Computed values

[r2SCAN] A15 Mo3Al, Bi-for-Mo substitution (Bi_Mo), 8.33% Bi substitution: unit-cell parameter a = 5.020 Å, ⟨dNN⟩ (dopant site, 14-fold coordination) = 2.977 Å, change in cell volume per atom = 4.530 %
[r2SCAN] palladium telluride (Pd3Te2) (Cmcm, orthorhombic), Pt-for-Pd substitution (Pt_Pd) (9-fold site), 16.7% Pt substitution: unit-cell parameter a = 3.906 Å, unit cell dimension b = 12.72 Å, unit-cell edge length c = 7.992 Å, ⟨dNN⟩ (dopant site, 9-fold coordination) = 2.854 Å, change in cell volume per atom = 0.105 %
[r2SCAN] tantalum niobium carbide (Ta2Nb4C3) (Cm, monoclinic), W-for-Nb substitution (W_Nb) (site 4 of 4), 1 out of 12: unit-cell parameter a = 11.28 Å, unit cell dimension b = 3.118 Å, unit-cell edge length c = 7.326 Å, ⟨dNN⟩ (dopant site, 3-fold coordination) = 2.154 Å, change in cell volume per atom = -0.785 %
[rVV10] titanium sulfide (TiS2) (P-3m1, trigonal), Mg-for-Ti substitution (Mg_Ti), 1 out of 9: unit-cell parameter a = 3.466 Å, unit-cell edge length c = 5.638 Å, ⟨dNN⟩ (dopant site, 6-fold coordination) = 2.548 Å, change in cell volume per atom = 0.020 %
[PBEsol] SrBiO3 (R-3): unit-cell parameter a = 6.096 Å, unit-cell edge length c = 14.58 Å, mass density = 7.316 g/cc, average nearest-neighbour interatomic distance = 2.217 Å, average distance between Sr and its 6 nearest neighbours = 2.631 Å
[r2SCAN] palladium gold arsenide (Pd5AuAs) (P4/mmm, tetragonal), In-for-Pd substitution (In_Pd) (11-fold site), 1 out of 20: unit-cell parameter a = 4.000 Å, unit-cell edge length c = 7.107 Å, ⟨dNN⟩ (dopant site, 2-fold coordination) = 2.726 Å, change in cell volume per atom = 1.727 %
[r2SCAN] potassium aluminum hydride (K2AlH5) (P4/mmm, tetragonal): unit-cell parameter a = 5.837 Å, unit-cell edge length c = 3.616 Å
[HSE06+D3] CuGeO3 (C2/m, monoclinic) (remark: not the ground state): unit-cell parameter a = 11.45 Å, unit cell dimension b = 2.955 Å, unit-cell edge length c = 6.998 Å, mass density = 5.263 g/cc, average nearest-neighbour interatomic distance = 1.793 Å, β (conventional cell) = 101.0 degrees; vs measured: CuGeO3 (Pmma): density 5.11 g/cm³
[r²SCAN+D3(BJ)] zirconium tin platinum selenide (ZrSnPt3Se10) (P3m1, trigonal), Br-for-Se substitution (Br_Se) (site 7 of 10), 1 out of 30: unit-cell parameter a = 3.760 Å, unit-cell edge length c = 28.12 Å, ⟨dNN⟩ (dopant site, 3-fold coordination) = 2.684 Å, change in cell volume per atom = 0.424 %
[r2SCAN] φ-AgIn2 (I4/mcm, tetragonal) (remark: doubtful: the k-mesh, or the interpolation on it, may be too coarse): unit-cell parameter a = 6.923 Å, unit-cell edge length c = 5.609 Å; vs measured: a = 6.883, c = 5.615 Å (CuAl2 type)
[PBEsol] TiMn2Pt3 (Cmmm) (remark: not the ground state): unit-cell parameter a = 3.928 Å, unit cell dimension b = 11.79 Å, unit-cell edge length c = 7.425 Å, mass density = 14.35 g/cc, average nearest-neighbour interatomic distance = 2.668 Å, shortest interatomic distance = 2.640 Å
[r2SCAN] Cu2ZnGeTe4 (I-42m, tetragonal), Ga-for-Cu substitution (Ga_Cu), 1 out of 8: unit-cell parameter a = 6.085 Å, unit-cell edge length c = 12.06 Å, ⟨dNN⟩ (dopant site, 4-fold coordination) = 2.661 Å, change in cell volume per atom = 2.543 %